Calculated properties

Q: What does r²SCAN+rVV10 give for Ba5Bi3 in P63/mcm?
A: The bulk modulus K is 27 GPa.

Q: What does DFT (r2SCAN) give for Pd25Ge9 in P-3, #147?
A: The bulk modulus K is 170 GPa.

Q: What does DFT (r2SCAN) give for Sr12Al14O32Te in I-4, #82?
A: The bulk modulus K is 94 GPa.

Q: What does r²SCAN+rVV10 give for Na2Sr3LaCuZn4Si5 in R3m, #160?
A: The bulk modulus K is 45 GPa.

Task: estimate the DFT (r2SCAN) result for ScTi2W4C7 in R-3m, #166.
Answer: bulk modulus K 320 GPa

Task: estimate the DFT (r2SCAN) result for Hf12TlPbGe4C6 in P-6, #174.
Answer: bulk modulus K 155 GPa

Task: estimate the DFT-PBEsol result for Ba4Ge3O10 in C2/c, #15.
Answer: bulk modulus K 55 GPa

Q: What does DFT (r2SCAN) give for Zr9S2 in I41/amd, #141?
A: The bulk modulus K is 112 GPa.